At the TASK level, a Ge dangling bond (backed by two Si and one Ge) with Sb in place of the Ge near the interface of SiO2 on relaxed Si0.5Ge0.5(001) (0.9 Å into the Si0.5Ge0.5 from interface 1) (remark: one site in one model; one charge is only metastable; the same calculation in HSE06 missed its lab check) shows a defect transition level (+1/0) above E<sub>V</sub> of Si<sub>0.5</sub>Ge<sub>0.5</sub> of -1.87 eV. At the HSE06 on r²SCAN geometries level, an O atom (bonded to 1 Ga and 2 Zn; to 1 Ga and 3 Zn without the defect; 1.77 Å from the defect) at interstitial H (charge +1; as a hydroxyl; nearest metals Zn at 2.3 Å, Zn at 2.4 Å, Zn at 2.5 Å, Zn at 2.6 Å and In at 2.8 Å) in amorphous In-Ga-Zn oxide (In:Ga:Zn = 1:3:6) (remark: such values missed their lab check; a learned potential made the glass; includes a lasting rearrangement of the glass) shows a C_Q(¹⁷O) of 5.12 MHz.